DFT results

1. Ca3VO4 (space group No. 139), temperature: 300: r2SCAN+U share of the heat-carrying phonons' scattering that is by four-phonon collisions in r2SCAN+U at 300 K 12 %, free path beyond which half of the heat is carried at 300 K by the Boltzmann equation in r2SCAN+U 174.9 nm
2. Ca3YbVO5 (space group No. 8), temperature: 300: r2SCAN+U share of the heat-carrying phonons' scattering that is by four-phonon collisions in r2SCAN+U at 300 K 6 %, free path beyond which half of the heat is carried at 300 K by the Boltzmann equation in r2SCAN+U 196.3 nm
3. Zr2W2O7 (space group Fd-3m), temperature: 300: r2SCAN+U share of the heat-carrying phonons' scattering that is by four-phonon collisions in r2SCAN+U at 300 K 10 %, free path beyond which half of the heat is carried at 300 K by the Boltzmann equation in r2SCAN+U 33.0 nm